Simulation summary

Q: What does HSE06 give for TaCu in P4/nmm?
A: The density of states within about 0.2 eV of the Fermi energy is 0.609 states/eV per atom and the ⟨v_F⟩ is 5.597 10⁵ m/s.

Q: What does HSEsol give for CaIr2Zn4 in I4/mmm?
A: The density of states within about 0.2 eV of the Fermi energy is 0.363 states/eV per atom.

Task: estimate the PBEsol result for a (010) film of VCr (about 10 Å thick ({110} on the underlying cubic axes)).
Answer: density of states within about 0.2 eV of the Fermi energy 0.980 states/eV per atom

Q: What does MS-PBEl give for the (110) surface of Sc2PtPd in Fm-3m (9.2 Å film) (remark: doubtful)?
A: The density of states within about 0.2 eV of the Fermi energy is 0.569 states/eV per atom.

Q: What does LDA give for the (0001) surface of NiSnSb in R-3m (7.0 Å film)?
A: The density of states within about 0.2 eV of the Fermi energy is 0.644 states/eV per atom.

Q: What does HSE06 give for a (110) slab of ZnIr2Zr in Fm-3m (d_slab = 8.9 Å)?
A: The density of states within about 0.2 eV of the Fermi energy is 0.389 states/eV per atom.

Q: What does PBEsol give for a (10-11) slab of Co2Ir3 in R-3m (d_slab = 6.9 Å)?
A: The density of states within about 0.2 eV of the Fermi energy is 1.434 states/eV per atom, the near-E_F spin polarization is -18.66 % and the highest spin magnetic moment among all atomic sites is 1.731 μB.

Task: estimate the HSE06 result for the (001) surface of IrCu in P4/nmm (14.0 Å film).
Answer: density of states within about 0.2 eV of the Fermi energy 0.798 states/eV per atom

Task: estimate the r²SCAN result for the (010) surface of ZrMoGe in Pnma (3.5 Å film).
Answer: density of states within about 0.2 eV of the Fermi energy 0.535 states/eV per atom

Task: estimate the r²SCAN result for a (110) slab of InCuAgY in F-43m (d_slab = 7.1 Å).
Answer: density of states within about 0.2 eV of the Fermi energy 0.642 states/eV per atom

Task: estimate the LDA result for a (010) slab of CuRh5Y6 in Cmmm (d_slab = 14.3 Å).
Answer: density of states within about 0.2 eV of the Fermi energy 0.598 states/eV per atom

Q: What does PBEsol+D3(BJ) give for a (100) film of AlZn2Mg2 (slab thickness of about 13 Å, surface indexed in the ordered cell)?
A: The density of states within about 0.2 eV of the Fermi energy is 0.435 states/eV per atom.

Q: What does PBEsol give for the (10-10) surface of RhIn2 in P-62m (6.4 Å film) (remark: doubtful)?
A: The density of states within about 0.2 eV of the Fermi energy is 0.704 states/eV per atom.

Task: estimate the HSE06 result for a (100) slab of RuHf2Ge2 in P4/mbm (d_slab = 9.6 Å).
Answer: density of states within about 0.2 eV of the Fermi energy 0.485 states/eV per atom

Task: estimate the r²SCAN result for a (100) slab of Ru5Nb3Ti2 in C2/m (d_slab = 12.9 Å).
Answer: density of states within about 0.2 eV of the Fermi energy 0.686 states/eV per atom

Q: What does r²SCAN give for a (010) slab of AlRu3Sc2 in Cmmm (d_slab = 6.6 Å) (remark: doubtful)?
A: The density of states within about 0.2 eV of the Fermi energy is 1.036 states/eV per atom.